Calculated properties

PBEsol predicts that ordered Zn0.25Cd0.75S (P-43m, #215) (atomic ordering with P-42m symmetry) (remark: doubtful: it includes the strain energy of another functional's geometry) has an energy difference ΔE with respect to the P-43m ordered configuration of 0.016 meV/atom. HSEsol predicts that Ge2SnTe3 (P-3m1, #164) has a calculated band-gap energy of 0.26 eV. r²SCAN gives In2GaAl2P5 (R3m) (+1% biaxial strain in the (10-10) plane) (remark: doubtful) a conduction-band effective mass of 0.16 m0. PET-MAD-S 1.6 (machine-learned potential) predicts that W3MoO12 (P4/mmm) has a volume of 13.7 Å^3/atom. PBE+D3(BJ) gives Hf2I3P3 (Pm, #6) (under biaxial strain of -0.8% in the (001) plane) a cell length a of 5.744 Å, a b lattice parameter of 3.764 Å, a unit-cell edge length c of 9.190 Å, a theoretical density of 6.996 g cm⁻³, an average nearest-neighbor distance of 2.620 Å and a minimum first-shell coordination distance d_min of Hf of 2.519 Å. GFN1-xTB (tight binding) predicts that h-BN (P63/mmc, #194) ([1-100] axis strained uniaxially by +1%) has a conduction-band effective mass of 0.72 m0. r²SCAN gives O6Pb2TiZr (I4mm, #107) a volume of 13.6 Å^3/atom. revPBE predicts that CNZr2 (C2/m, #12) has a calculated band-gap energy of 0.00 eV. SevenNet-l3i5 (machine-learned potential) predicts that In2O5Sn (Pnma, #62) has a K0 of 94 GPa. PBEsol predicts that paraelectric LiNbO3 (R-3c) (+1.5% biaxial strain in the (0001) plane) has a strain energy of 3.957 meV/atom and an average of the two in-plane principal stresses (tension taken as positive) of 3.888 GPa. PET-OMat-S (machine-learned potential) predicts that BaMnSTe (Pmm2, #25) has a wavenumber of the lowest-lying optical phonon at the Brillouin zone centre (negative if imaginary) of -62.57 cm^-1. CHGNet 0.3.0 (machine-learned potential) predicts that CeLaO3 (P3m1, #156) (under biaxial strain of +2.4% in the (0001) plane) has a strain energy of 9.236 meV/atom and an average of the two in-plane principal stresses (tension taken as positive) of 3.781 GPa. WC predicts that AgAl2Co (P4/mmm, #123) has an enthalpy of formation of -0.34 eV/atom. MS2 gives BN2Sc (P4/mmm, #123) (remark: doubtful) a density of states N(E) averaged over approximately EF ± 0.2 eV of 0.180 states/eV per atom. PBEsol gives wurtzite AlN ((11-20) biaxial strain, ε∥ = +2.4%, ε⊥ = 0) a wavenumber of the lowest-lying optical phonon at the Brillouin zone centre (negative if imaginary) of 231.3 cm^-1. PBE gives HfO8Si2Ti (I-4m2, #119) (at the lattice parameters of HfZrSi2O8) a hole effective mass (harmonic mean over directions) of 2.362 m0.